DFT results

Cs₂PbPoSe [P2₁/m] by r²SCAN+rVV10 => nearest-neighbour Pb–Se distance 2.67 Å, nearest-neighbour Pb–Po distance 3.19 Å, nearest-neighbour Cs–Se distance 3.50 Å
KNaCaMg₅Si₈O₂₂F₂ [C2] by r²SCAN => nearest-neighbour Si–O distance 1.58 Å, nearest-neighbour Mg–O distance 1.99 Å, nearest-neighbour Mg–F distance 2.02 Å, nearest-neighbour Ca–O distance 2.35 Å, nearest-neighbour Na–O distance 2.42 Å, nearest-neighbour K–O distance 2.59 Å
CaIrGa [Pnma] by r²SCAN => nearest-neighbour Ir–Ga distance 2.54 Å, nearest-neighbour Ca–Ir distance 3.00 Å
Sc₅MnCo₆ [Immm] by r²SCAN => nearest-neighbour Sc–Co distance 2.58 Å, nearest-neighbour Mn–Co distance 2.60 Å
Ba2Au3Sn4Ge [P-4m2] by r²SCAN => nearest-neighbour Au–Sn distance 2.73 Å, nearest-neighbour Sn–Ge distance 2.81 Å, nearest-neighbour Ba–Au distance 3.65 Å
Ce₃NiGe₂ [Pnma] by r²SCAN => nearest-neighbour Ni–Ge distance 2.53 Å, nearest-neighbour Ce–Ni distance 2.92 Å, nearest-neighbour Ce–Ge distance 3.03 Å
Mn3CoP2 [Pmc21] by r²SCAN => nearest-neighbour Co–P distance 2.18 Å, nearest-neighbour Mn–P distance 2.22 Å
In₂GaBi₂ [Ibam] by r²SCAN+rVV10 => Ga–Ga nearest-neighbor distance 2.70 Å, nearest-neighbour In–Ga distance 3.06 Å, nearest-neighbour Ga–Bi distance 3.30 Å